First-principles data

Task: estimate the r2SCAN+rVV10 result for the band of the bend of OH bonded to Hf and two Zr (mixed with the bend of OH bonded to two Zr; the higher in wavenumber of 2 such; one mode per cell) at the reacting site after the step O-H* + HfCl4 → O-HfCl3* + HCl on OH-terminated monoclinic ZrO2(001) (7.5 bridging OH nm⁻²) (1.1 nm² surface cell) (remark: the product may have lower forms).
Answer: proportion of the band due to the named motion 78 %

Task: estimate the r2SCAN+rVV10//rev-vdW-DF2 result for solid Er(C11H24N3)(C5H5)2 (C11H24N3 has SMILES CC(C)[N-]C(=NC(C)(C)C)NC(C)C) (crystal type: molecular, space group: Pbca, formula units per cell: 8) (remark: the same calculation in rev-vdW-DF2 missed its lab check on differences between like compounds).
Answer: sublimation energy at 0 K without ZPE 143.1 kJ/mol and subl. enthalpy (298 K, ΔE_static − 2RT approximation) 138.2 kJ/mol

Task: estimate the r2SCAN ΔSCF result for an O atom (neighbours Zn at 2.02 Å (which has 4 O), Zn at 2.02 Å (4 O), Zn at 2.05 Å (4 O), In at 2.15 Å (5 O); 1.66 Å from the defect) at an O vacancy (charge +2; the missing O was bonded to 1 In and 3 Zn; nearest metals Zn at 1.8 Å, In at 2.5 Å, Zn at 2.5 Å, Zn at 2.6 Å and In at 3.3 Å) in amorphous In-Zn oxide (In:Zn = 1:2) (remark: not checked against measurements; a learned potential made the glass; includes a lasting rearrangement of the glass; without the cell's charged background, about 0.2 eV higher per unit of positive charge).
Answer: O 1s BE shift vs. mean O BE of the defect-free film 0.58 eV

Task: estimate the r2SCAN with HSE06 band edges result for Pb on Hf's site in HfSiO4 [I41/amd] (remark: may be too deep; a charge may not be stable).
Answer: no-phonon line energy for hole trapping by the defect in charge state -2 3.70 eV, relaxation energy for hole capture in charge state -2 0.96 eV, mean phonon energy ħω for hole capture at q = -2 79 meV, lower-bound estimate of the Huang–Rhys parameter S for hole trapping in charge state -2 12.2, classical hole capture barrier (q = -2) 1.94 eV and emission bandwidth at 300 K for hole capture by a center of charge -2 0.68 eV

Task: estimate the rev-vdW-DF2 result for CH3NH2 adsorbed on the Si-terminated Mo5Si3(110) surface.
Answer: change in zero-point vibrational energy (ZPVE) upon adsorption 0.08 eV, adsorbate net charge from Bader charge analysis 0.06 e, adsorbate-induced work function change, one adsorbate per 1.01 nm² -0.80 eV and highest adsorbate normal-mode frequency (harmonic approximation) 3358 1/cm

Q: What does hybrid DFT (HSE06) give for Pd on Ge's site in rutile GeO2 [P42/mnm] (charge -1, spin 1/2, about C2h symmetry, nucleus: O with 2 Ge at 1.84 to 1.86 Å and 1 Pd at 1.99 Å, 1.99 Å from the atom with the most spin, mean of 2 alike)?
A: The integrated p spin density inside the atomic PAW sphere is 0.022 electrons.

Task: estimate the PBEsol on HSE06 geometries result for the Cu–Ca complex (Cu_i–Ca_Hf) in monoclinic HfO2 [P21/c, #14] (charge +2, spin 1/2, about C1 symmetry, nucleus: Hf with 7 O at 2.07 to 2.18 Å, 2.07 Å from the atom with the most spin) (remark: the isotropic part lacks core polarization).
Answer: isotropic hyperfine coupling constant of ¹⁷⁷Hf -16.6 MHz and ¹⁷⁷Hf anisotropic hyperfine parameter b (A∥ = a + 2b) 0.57 MHz

Q: What does hybrid DFT (HSE06) give for the vacancy–Te complex (V_Ga–Te_As) in AsGa (total magnetization (μB): 1 for q = -1, 0 for q = -2)?
A: The configuration-coordinate difference ΔQ between the q = -1 and q = -2 equilibrium geometries is 3.31 amu^½ Å and the maximum atomic displacement between charge states -1 and -2 is 0.23 Å.

Q: What does DFT (r2SCAN) give for the Ni_Cu–P_Cu defect pair in cubic Cu [Fm-3m, #225] (periodic simulation cell of 108 sites)?
A: The d(Ni–P) in the lowest-energy structure found is 2.29 Å.

Task: estimate the r2SCAN+rVV10 result for a parallel bilayer of WSi2N4 in AbBcBbA BcCaCcB stacking (at +4% biaxial strain, sites lettered from the bottom, anions in capitals) (remark: not checked against measurements).
Answer: Γ-point valence band edge referenced to the upper vacuum level -4.717 eV, fraction of the VBM probability density in layer 1 from the bottom 97 %, fraction of the VBM probability density in layer 2 from the bottom 3 %, CBM at K vs. vacuum (top surface) -3.603 eV, projected weight of the lowest-energy conduction band state on layer 1 from the bottom 0.00 % and projected weight of the lowest-energy conduction band state on layer 2 from the bottom 100 %

Q: What does ωB97M-V//ωB97X-D3(BJ) give for the reaction YCl3(g) + Si2Cl6(g) → Y(SiCl3)Cl2(g) + SiCl4(g) (remark: not checked against measurements; the saddle lies below the separated products)?
A: The H(TS) − H(separated reactants) at 298 K on the singlet (S = 0) surface is 51.1 kJ/mol.

Task: estimate the PBEsol ΔSCF on r2SCAN+rVV10 geometries result for a surface N atom (bonded to H and 3 Ti, and to Si of the adsorbate; donating an H bond to I; 0.2 Å above the adsorbate-free surface's top heavy atom; one of 2 alike) beside reacted SiH2I2 (split into SiH2 (on N) and 2 × I (with no bond to the surface)) on fully NH-covered TiN(111), with NH on the N sites that continue the bulk lattice (at a coverage of 1.08/nm²) (remark: its lab check passed, but had no case like this; an idealized termination; other products may be lower).
Answer: binding energy of the N 1s photoemission line (zero at the Fermi level, calibrated using one measured line) 397.45 eV and N 1s CLS relative to the substrate component 0.02 eV

Q: What does DFT (r2SCAN) give for a Mg atom occupying a Sn lattice site (Mg_Sn) in tetragonal rutile O2Sn (q = -1, 1 unpaired spin)?
A: The interatomic separation r(Mg-O) for the 2 O atoms closest to Mg is 2.06 Å and the distance from Mg to each of its 3rd to 6th closest O neighbors is 2.08 Å.

Q: What does r2SCAN + T-matrix and Boltzmann transport give for Cl on P's site in zinc-blende GaP [F-43m] (neutral, Cl relaxed off the site) (remark: this method missed its lab check; rough, as an atom is too loosely held to be harmonic)?
A: The κL at 300 K with 1 × 10¹⁷ defects/cm³ is 102 W/m·K, the κph (T = 300 K, n_def = 1 × 10¹⁸ cm⁻³) is 87.7 W/m·K, the lattice heat conductivity for 1 × 10¹⁹ defects per cubic centimeter at 300 K is 54.1 W/m·K and the lattice thermal conductivity at 300 K for a defect concentration of 1 × 10²⁰ cm⁻³ is 24.0 W/m·K.

Task: estimate the DFT (r2SCAN) result for an In atom (bonded to 5 O; to 6 O without the defect; 2.82 Å from the defect) at interstitial H (charge -1; as H on metal; nearest metals Zn at 1.7 Å, In at 1.9 Å, In at 2.8 Å, Zn at 2.8 Å and Zn at 2.9 Å) in amorphous In-Zn oxide (In:Zn = 1:5) (remark: such values missed their lab check, which had only other elements; a learned potential made the glass; usually not the lowest form at this charge).
Answer: C_Q(¹¹⁵In) -197 MHz and electric field gradient asymmetry parameter 0.35

Q: What does r2SCAN on HSE06 geometries give for Fe on La's site in hexagonal La2O3 [P-3m1] (charge +2, spin 7/2, about Cs symmetry, nucleus: La with 7 O at 2.34 to 2.72 Å, 3.41 Å from the atom with the most spin, mean of 2 alike)?
A: The Voronoi spin population of the atom is 0.002 electrons.

Task: estimate the TASK on r2SCAN+rVV10 geometries result for 2H-MoS2 (P63/mmc) with Fe on 4.17% of the Mo sites (7.7×10²⁰ cm⁻³) (bulk layered crystal, periodic array of neutral dopants, at the undoped r2SCAN+rVV10 lattice, site symmetry mm2, no spin-orbit coupling) (remark: not checked against measurements; another form is close in energy, and other methods may prefer it).
Answer: calculated mean energy of the majority-spin in-gap impurity band above the valence band maximum 0.39 eV, calculated minimum energy E_min of the impurity-derived majority-spin gap states (vs. VBM) 0.28 eV, calculated energy above Ev of the top of the majority-spin impurity band in the band gap 0.50 eV, electron filling of the in-gap majority-spin dopant band 0.0 %, fraction of the majority-spin in-gap impurity band localized on Fe 29 % and contribution from the neighbours of Fe to the impurity band in the band gap (majority spin) 38 %

Task: estimate the r2SCAN+rVV10 result for a C atom (bonded to H and 2 C, and to 2 Ta of the surface) of intact adsorbed hexafluoroacetylacetone (enol) on bare Ta(110) (coverage 0.81 per nm²).
Answer: bond length d(C-H) 1.09 Å, d(C–C) 1.51 Å, minimum adsorbate–substrate bond length d(C–Ta) 2.37 Å, longest C–Ta bond length to the surface 2.41 Å and height relative to the topmost heavy atom of the surface before adsorption 1.9 Å

Q: What does rev-vdW-DF2 give for AlCl3 adsorbed on the Al/Sc-terminated (111) surface of Al3Sc precovered with 2.5 Me-amd per nm² (2.03 nm² cell, Me-amd: N,N'-dimethylacetamidinate) (remark: this method missed its lab check on clean surfaces; the layer rearranges into a higher form than its reference, and a lower one may exist)?
A: The adsorption energy E_ads (negative = bound) is -1.82 eV.

Q: What does harmonic transition-state theory on r2SCAN+rVV10//rev-vdW-DF2 give for the hfac (hexafluoroacetylacetonate) H-loss step Ir(hfac)(CO)2* → Ir(CF3C(O)CC(CF3)O)(CO)2* + H* on Ir(211) precovered with 7.7 NH per nm² (1.82 nm² cell, hfac: hexafluoroacetylacetonate) (remark: the same calculation in rev-vdW-DF2 missed its lab check on clean surfaces' barriers; the barrier may be far too high, as the path may not begin at the reactant's lowest pose; may be too fast, as any rise to the separated fragments isn't counted)?
A: The log10(sr) at 300 °C, with sr the reactive sticking coefficient without blocking by the layer is 0.0.

Task: estimate the DFT (r2SCAN) result for the Cl–As complex (Cl_i–As_Si) in Si (N↑ − N↓ equivalent to 1 μB at q = +1 and 0 μB at q = 0, higher-lying local minimum at q = +1) (remark: it has rearranged away from the named sites; one charge is never the lowest (negative U); one charge would lose its carrier to a band; such energies were too low in their lab check).
Answer: vertical photoluminescence energy for electron capture at charge +1 0.52 eV and vertical absorption energy for exciting a valence band electron to the defect at charge +1 0.25 eV

Task: estimate the ωB97M-V/SMD//B3LYP-D4 with 12 explicit outer waters result for the aqueous equilibrium [MoOF(OH)3(H2O)]⁻ + HF ⇌ [MoOF2(OH)2]⁻ + 2 H2O (remark: not checked against measurements, and ωB97M-V/SMD's mean absolute error on binding constants is 2.5 log units).
Answer: log_10 K (25 °C) 3.3 and ΔrG° at 25 °C -18.6 kJ/mol

Q: What does HSE06 ΔSCF on r2SCAN geometries give for a random atom in amorphous oxide with a metal composition of In:Ga:Zn = 5:1:6 (pristine) (remark: not checked against measurements; a learned potential made the glass)?
A: The In 3d BE shift vs. the defect-free film's In mean (average of 14 sites) is -0.06 eV, the Eb(In 3d, lowest of 14 sites) − Eb(In 3d, defect-free film mean) is -0.38 eV, the maximum ΔEB(In 3d) over 14 sites, referenced to the mean for In in the defect-free film is 0.18 eV, the In 3d ΔBE spread (1σ over 14 sites) is 0.17 eV, the ΔEB(In 3d) relative to the In average in the defect-free film (mean of the 6 sites coordinated to 5 O) is -0.04 eV and the ΔEB(In 3d) relative to the In average in the defect-free film (mean of the 8 sites coordinated to 6 O) is -0.08 eV.

Q: What does harmonic transition-state theory on rev-vdW-DF2 give for the reaction Ru(cymene)(chd)* → Ru(cyclo[C(CH(CH3)2)CHCHC(CH2)CHCH])(chd)* + H* on Ru(0001) precovered with 7.5 O per nm² (1.59 nm² cell, chd: 1,3-cyclohexadiene, cymene: p-cymene) (remark: this method missed its lab check on clean surfaces' barriers; any barrier to entering the layer is left out; may be too fast, as any rise to the separated fragments isn't counted)?
A: The log10(sr) at 300 °C, with sr the reactive sticking coefficient without blocking by the layer is -0.1.